BaPdAgSn2 (I-4m2)
functional: r²SCAN
Fermi-level density of states: 0.48 per eV per atom

Mg$_4$ZrAu$_5$ (P4/mmm, #123)
functional: r²SCAN
Fermi-level density of states: 0.33 per eV per atom

Ca$_8$ZnSn$_2$ (C2/m, #12)
functional: r²SCAN
Fermi-level density of states: 0.40 per eV per atom

InZr4N3 (P63/mmc)
functional: r²SCAN
Fermi-level density of states: 0.25 per eV per atom